We ran PBEsol, quasi-harmonic to first order on hexagonal Zr<sub>5</sub>Ir<sub>3</sub>H in P6<sub>3</sub>/mcm and found that its α<sub>L</sub> (directional mean, 300 K, PBEsol) is 9.5 ×10⁻⁶ K⁻¹, its average linear thermal expansion coefficient from 300 to 1000 K calculated with PBEsol is 10.3 ×10⁻⁶ K⁻¹, its average Grüneisen parameter at 300 K (PBEsol) is 2.16 and its (∂P/∂T)_V at 300 K from PBEsol is 4.91 MPa/K.
When LaYAu in Pnma is calculated with PBEsol, quasi-harmonic to first order, the α<sub>L</sub> (directional mean, 300 K, PBEsol) is 13.4 ×10⁻⁶ K⁻¹, the average linear thermal expansion coefficient from 300 to 1000 K calculated with PBEsol is 13.9 ×10⁻⁶ K⁻¹, the average Grüneisen parameter at 300 K (PBEsol) is 1.49 and the (∂P/∂T)_V at 300 K from PBEsol is 2.28 MPa/K.
We ran PBEsol, quasi-harmonic to first order on rhombohedral PrMgPdZn<sub>3</sub> in R3m and found that its α<sub>L</sub> (directional mean, 300 K, PBEsol) is 17.8 ×10⁻⁶ K⁻¹, its average linear thermal expansion coefficient from 300 to 1000 K calculated with PBEsol is 18.4 ×10⁻⁶ K⁻¹, its average Grüneisen parameter at 300 K (PBEsol) is 2.02 and its (∂P/∂T)_V at 300 K from PBEsol is 4.56 MPa/K.
When cubic BaRhP in P2<sub>1</sub>3 is calculated with PBEsol, quasi-harmonic to first order, the α<sub>L</sub> (directional mean, 300 K, PBEsol) is 8.4 ×10⁻⁶ K⁻¹, the average linear thermal expansion coefficient from 300 to 1000 K calculated with PBEsol is 8.9 ×10⁻⁶ K⁻¹, the average Grüneisen parameter at 300 K (PBEsol) is 1.30 and the (∂P/∂T)_V at 300 K from PBEsol is 2.26 MPa/K.